DFT results

Crystal, Case, Method, Remark, Result
a-InGaZnO4 (cooling rate 3 K/ps), "Ga atom (with a share of the trapped electrons; neighbours O at 1.86, 1.89 and 1.92 Å; nearest metal Zn at 2.69 Å; 1.62 Å from the defect) at an O vacancy (charge 0; the missing O was bonded to 1 Ga and 3 Zn; nearest metals Ga at 1.6 Å, Zn at 1.8 Å, Zn at 1.8 Å, Zn at 3.1 Å and Ga at 3.4 Å)", r²SCAN, "such values missed their lab check; a learned potential made the glass; the sign means little, as η is near 1", quadrupole coupling C_Q of ⁷¹Ga -15.2 MHz; field-gradient asymmetry η 0.93
amorphous Ga-Zn oxide (Ga:Zn = 5:1), "Ga atom (bonded to 4 O; 3.81 Å from the defect) at interstitial H (charge -1; as H on metal; nearest metals Zn at 1.7 Å, Ga at 1.7 Å, Zn at 3.1 Å, Ga at 3.2 Å and Zn at 3.2 Å)", LAK on r²SCAN geometries, such values missed their lab check; a learned potential made the glass; usually not the lowest form at this charge; includes a lasting rearrangement of the glass, quadrupole coupling C_Q of ⁷¹Ga 27.4 MHz
amorphous In-Ga-Zn oxide (In:Ga:Zn = 1:3:6), "Ga atom (bonded to 4 O; 2.91 Å from the defect) at an O vacancy holding two H (charge +2; as one H on metal and a hydroxyl; the missing O was bonded to 1 In, 1 Ga and 2 Zn; nearest metals Ga at 1.9 Å, Zn at 2.0 Å, Zn at 2.2 Å, In at 3.1 Å and Ga at 3.5 Å)", r²SCAN, such values missed their lab check; a learned potential made the glass, quadrupole coupling C_Q of ⁷¹Ga -17.7 MHz; field-gradient asymmetry η 0.86
"amorphous multicomponent oxide with In, Ga and Zn cations in a mole ratio of 1:1:4", "Ga atom (bonded to 4 O at 1.83 to 1.91 Å), sample 4, generated by quenching, no defect introduced", HSE06 on r²SCAN geometries, such values missed their lab check; a learned potential made the glass, quadrupole coupling C_Q of ⁷¹Ga 24.7 MHz
a-In-Ga-O (cation ratio In:Ga = 3:1), "Ga atom (bonded to 4 O; 3.71 Å from the defect) at interstitial H (charge -1; as H on metal; nearest metals In at 1.8 Å, In at 1.9 Å, Ga at 2.8 Å, Ga at 3.0 Å and Ga at 3.7 Å)", r²SCAN, such values missed their lab check; a learned potential made the glass; usually not the lowest form at this charge, quadrupole coupling C_Q of ⁷¹Ga 15.8 MHz; field-gradient asymmetry η 0.61
amorphous In-Ga oxide (In:Ga = 1:2), "Ga atom (bonded to 4 O; 2.88 Å from the defect) at an O vacancy holding one H (charge -1; as H on metal; the missing O was bonded to 1 In and 3 Ga; nearest metals In at 2.0 Å, Ga at 2.1 Å, Ga at 2.2 Å, Ga at 2.4 Å and Ga at 3.2 Å)", r²SCAN, "such values missed their lab check; a learned potential made the glass; metals trap two of the electrons, and in HSE06 such forms are almost never as stable as charge +1", quadrupole coupling C_Q of ⁷¹Ga 15.0 MHz; field-gradient asymmetry η 0.69
amorphous Ga2O3, "Ga atom (bonded to 4 O at 1.83 to 1.87 Å) (the 2nd highest in coupling of 3 such), defect-free, quenched sample 4", r²SCAN, such values missed their lab check; a learned potential made the glass, quadrupole coupling C_Q of ⁷¹Ga 13.4 MHz; field-gradient asymmetry η 0.88
"amorphous multicomponent oxide with In, Ga and Zn cations in a mole ratio of 1:4:1", "Ga atom (bonded to 4 O; to 5 O without the defect; 2.12 Å from the defect) at an O vacancy holding one H (charge +1; as H on metal; the missing O was bonded to 3 Ga; nearest metals Ga at 1.8 Å, Ga at 2.0 Å, Ga at 2.1 Å, Ga at 2.8 Å and Ga at 3.4 Å)", r²SCAN, such values missed their lab check; a learned potential made the glass, quadrupole coupling C_Q of ⁷¹Ga -20.5 MHz; field-gradient asymmetry η 0.11
a-Ga-Zn-O (cation ratio Ga:Zn = 1:1), "Ga atom (bonded to 4 O; 2.46 Å from the defect) at interstitial H (charge -1; as H on metal; nearest metals Zn at 1.7 Å, Zn at 1.8 Å, Ga at 2.5 Å, Zn at 3.1 Å and Ga at 3.3 Å)", HSE06 on r²SCAN geometries, such values missed their lab check; a learned potential made the glass; usually not the lowest form at this charge, quadrupole coupling C_Q of ⁷¹Ga 11.8 MHz
amorphous In-Ga-Zn oxide (In:Ga:Zn = 2:1:2), "Ga atom (neighbours O at 1.85, 1.87, 1.94, 1.98 and 1.98 Å; nearest metal Ga at 2.81 Å; 2.54 Å from the defect) at interstitial H (charge +1; as a hydroxyl; nearest metals Ga at 2.3 Å, Ga at 2.5 Å, Zn at 2.7 Å, Ga at 3.3 Å and In at 3.3 Å)", HSE06 on r²SCAN geometries, such values missed their lab check; a learned potential made the glass; includes a lasting rearrangement of the glass, quadrupole coupling C_Q of ⁷¹Ga -9.7 MHz; field-gradient asymmetry η 0.73
amorphous In-Ga oxide (In:Ga = 1:5), "Ga atom (bonded to 5 O; 3.03 Å from the defect) at interstitial H (charge -1; as H on metal; nearest metals Ga at 1.6 Å, In at 2.5 Å, Ga at 3.0 Å, Ga at 3.2 Å and Ga at 3.5 Å)", HSE06 on r²SCAN geometries, such values missed their lab check; a learned potential made the glass; usually not the lowest form at this charge, quadrupole coupling C_Q of ⁷¹Ga 22.9 MHz
a-In-Ga-O (cation ratio In:Ga = 1:1), "Ga atom (bonded to 4 O at 1.77 to 1.90 Å), sample 4, generated by quenching, no defect introduced", r²SCAN with semicore states, such values missed their lab check; a learned potential made the glass, quadrupole coupling C_Q of ⁷¹Ga -23.3 MHz
amorphous In-Ga-Zn oxide (In:Ga:Zn = 1:2:1), "Ga atom (bonded to 4 O; to 5 O without the defect; 2.49 Å from the defect) at an O vacancy (charge 0; the missing O was bonded to 1 In, 2 Ga and 1 Zn; nearest metals Ga at 1.6 Å, In at 1.7 Å, Ga at 2.5 Å, Zn at 2.6 Å and In at 3.8 Å)", HSE06 on r²SCAN geometries, such values missed their lab check; a learned potential made the glass, quadrupole coupling C_Q of ⁷¹Ga -23.9 MHz
"amorphous multicomponent oxide with In, Ga and Zn cations in a mole ratio of 1:3:2", "Ga atom (bonded to 5 O; 2.39 Å from the defect) at interstitial H (charge -1; as a hydroxyl; nearest metals Ga at 2.4 Å, Zn at 2.5 Å, In at 3.1 Å, Ga at 3.4 Å and Zn at 3.7 Å)", r²SCAN, "such values missed their lab check; a learned potential made the glass; it may ionize in a larger cell; metals trap two of the electrons, and in HSE06 such forms are almost never as stable as charge +1", quadrupole coupling C_Q of ⁷¹Ga 17.6 MHz; field-gradient asymmetry η 0.85
"amorphous multicomponent oxide with In, Ga and Zn cations in a mole ratio of 4:2:3", "Ga atom (neighbours O at 1.78, 1.81, 1.86 and 1.91 Å; nearest metal Zn at 2.83 Å; 2.56 Å from the defect) at an O vacancy (charge +2; the missing O was bonded to 2 In and 2 Ga; nearest metals Ga at 2.3 Å, In at 2.3 Å, Ga at 2.6 Å, In at 2.6 Å and In at 3.4 Å)", HSE06 on r²SCAN geometries, such values missed their lab check; a learned potential made the glass, quadrupole coupling C_Q of ⁷¹Ga 21.3 MHz; field-gradient asymmetry η 0.49
amorphous Ga-Zn oxide (Ga:Zn = 2:1), "Ga atom (bonded to 4 O; 3.39 Å from the defect) at an O vacancy holding one H (charge -1; as H on metal; the missing O was bonded to 3 Ga; nearest metals Ga at 1.4 Å, Ga at 1.6 Å, Ga at 2.2 Å, Ga at 3.4 Å and Zn at 3.4 Å)", LAK on r²SCAN geometries, "such values missed their lab check; a learned potential made the glass; metals trap two of the electrons, and in HSE06 such forms are almost never as stable as charge +1", quadrupole coupling C_Q of ⁷¹Ga 19.2 MHz
a-Ga-Zn-O (cation ratio Ga:Zn = 1:2), "Ga atom (bonded to 4 O; 3.61 Å from the defect) at interstitial H (charge -1; as a hydroxyl; nearest metals Zn at 2.5 Å, Zn at 2.7 Å, Zn at 2.8 Å, Ga at 2.9 Å and Ga at 3.0 Å)", LAK on r²SCAN geometries, "such values missed their lab check; a learned potential made the glass; it may ionize in a larger cell; metals trap two of the electrons, and in HSE06 such forms are almost never as stable as charge +1", quadrupole coupling C_Q of ⁷¹Ga 31.6 MHz
amorphous In-Ga oxide (In:Ga = 2:1), "Ga atom (bonded to 4 O at 1.83 to 1.86 Å), defect-free, quenched sample 1", r²SCAN with semicore states, such values missed their lab check; a learned potential made the glass, quadrupole coupling C_Q of ⁷¹Ga 28.2 MHz
"amorphous multicomponent oxide with In, Ga and Zn cations in a mole ratio of 2:2:1", "Ga atom (bonded to 4 O at 1.85 to 1.88 Å), sample 2, generated by quenching, no defect introduced", HSE06 on r²SCAN geometries, such values missed their lab check; a learned potential made the glass, quadrupole coupling C_Q of ⁷¹Ga 15.9 MHz
amorphous In-Ga-Zn oxide (In:Ga:Zn = 2:3:1), "Ga atom (bonded to 4 O; 3.40 Å from the defect) at interstitial H (charge +1; as a hydroxyl; nearest metals In at 2.7 Å, In at 2.8 Å, In at 2.9 Å, In at 2.9 Å and In at 3.0 Å)", HSE06 on r²SCAN geometries, such values missed their lab check; a learned potential made the glass, quadrupole coupling C_Q of ⁷¹Ga -17.1 MHz